Computed values

Task: estimate the PBEsol at r2SCAN's lattice result for the H–H complex (H_i–H_i) in wurtzite BeO (charge 0, C3v symmetry).
Answer: bond length H-H (at the defect) 0.730 Å

Task: estimate the PBEsol at r2SCAN's lattice result for the H–H complex (H_i–H_i) in zircon-type ZrSiO4 (charge 0, C2 symmetry).
Answer: bond length H-H (at the defect) 0.761 Å

Q: What does r²SCAN give for interstitial H next to interstitial H in hexagonal La2O3 (P-3m1) (charge 0, C2h symmetry)?
A: The bond length H-H (at the defect) is 0.746 Å and the net spin moment is 0 μB.